Task: estimate the PET-OMAD-S+D3(BJ) (machine-learned potential) result for ordered ZnGe$_{0.5}$Si$_{0.5}$Sb$_{2}$ (space group I$\bar{4}$, tetragonal).
Answer: elastic stiffness coefficient c$_{44}$ 37.27 GPa, ν$_{H}$ 0.293, polycrystalline P-wave velocity 4.096 km/s, speed of sound (shear waves, polycrystal) 2.216 km/s and Θ$_{D}$ (elastic) 246.7 K

Task: estimate the DFT (PBEsol) result for Ba1 In1 O8 Rh3 Sr1 (space group R3m, rhombohedral).
Answer: elastic stiffness coefficient c$_{44}$ 10.29 GPa, maximum zone-centre vibrational frequency of the computational cell 569.0 cm⁻¹ and ν$_{H}$ 0.389

Q: What does PET-OMat-S (machine-learned potential) give for Ge1 La1 N1 Ru1 (space group P4/nmm, tetragonal)?
A: The elastic stiffness coefficient c$_{44}$ is 57.08 GPa, the ν$_{H}$ is 0.315, the polycrystalline P-wave velocity is 5.173 km/s, the speed of sound (shear waves, polycrystal) is 2.689 km/s and the Θ$_{D}$ (elastic) is 344.1 K.

Task: estimate the PET-OMAD-S (machine-learned potential) result for Cu1 I1 O2 Sr2 (space group R$\bar{3}$m, rhombohedral).
Answer: elastic stiffness coefficient c$_{44}$ 13.82 GPa, ν$_{H}$ 0.331, polycrystalline P-wave velocity 3.806 km/s, speed of sound (shear waves, polycrystal) 1.912 km/s and Θ$_{D}$ (elastic) 223.9 K

Q: What does MACE-MPA-0 (machine-learned potential) give for Au2 La1 Zn2 (space group I4/mmm, tetragonal)?
A: The elastic stiffness coefficient c$_{44}$ is 25.07 GPa, the ν$_{H}$ is 0.412, the polycrystalline P-wave velocity is 3.039 km/s, the speed of sound (shear waves, polycrystal) is 1.176 km/s and the Θ$_{D}$ (elastic) is 143.5 K.

Q: What does MACE-MPA-0 (machine-learned potential) give for Ca2ZnO3 (space group P-3m1)?
A: The elastic stiffness coefficient c$_{44}$ is 51.17 GPa, the ν$_{H}$ is 0.354, the polycrystalline P-wave velocity is 6.467 km/s, the speed of sound (shear waves, polycrystal) is 3.070 km/s and the Θ$_{D}$ (elastic) is 441.0 K.

Task: estimate the SevenNet-l3i5 (machine-learned potential) result for ordered YCuGe$_{0.5}$Sn$_{0.5}$ (space group P$\bar{6}$m2, hexagonal).
Answer: elastic stiffness coefficient c$_{44}$ 40.49 GPa, ν$_{H}$ 0.298, polycrystalline P-wave velocity 4.376 km/s, speed of sound (shear waves, polycrystal) 2.346 km/s and Θ$_{D}$ (elastic) 284.4 K

Task: estimate the MACE-MPA-0 (machine-learned potential) result for Cs4 Cu1 K1 O2 Se1 (space group P4/mmm, tetragonal).
Answer: elastic stiffness coefficient c$_{44}$ 5.60 GPa, ν$_{H}$ 0.322, polycrystalline P-wave velocity 2.897 km/s, speed of sound (shear waves, polycrystal) 1.485 km/s and Θ$_{D}$ (elastic) 151.1 K

Task: estimate the PET-OMAD-S (machine-learned potential) result for ordered Cs$_{0.5}$K$_{0.5}$LiTe (space group P$\bar{3}$m1, trigonal).
Answer: elastic stiffness coefficient c$_{44}$ 11.85 GPa, ν$_{H}$ 0.232, polycrystalline P-wave velocity 2.905 km/s, speed of sound (shear waves, polycrystal) 1.717 km/s and Θ$_{D}$ (elastic) 178.2 K

Task: estimate the SevenNet-l3i5 (machine-learned potential) result for C1 Ga1 Sc2 Y1 (space group P4/mmm, tetragonal).
Answer: elastic stiffness coefficient c$_{44}$ 37.25 GPa, ν$_{H}$ 0.255, polycrystalline P-wave velocity 5.979 km/s, speed of sound (shear waves, polycrystal) 3.431 km/s and Θ$_{D}$ (elastic) 420.3 K

Task: estimate the PET-OMAD-S (machine-learned potential) result for IrRhZn4Si2 (space group P-6m2).
Answer: elastic stiffness coefficient c$_{44}$ 52.33 GPa, ν$_{H}$ 0.318, polycrystalline P-wave velocity 5.141 km/s, speed of sound (shear waves, polycrystal) 2.654 km/s and Θ$_{D}$ (elastic) 363.5 K

Task: estimate the PET-OMAD-S (machine-learned potential) result for MgYAu2Hg2 (space group P-3m1).
Answer: elastic stiffness coefficient c$_{44}$ 16.84 GPa, ν$_{H}$ 0.382, polycrystalline P-wave velocity 3.058 km/s, speed of sound (shear waves, polycrystal) 1.339 km/s and Θ$_{D}$ (elastic) 164.1 K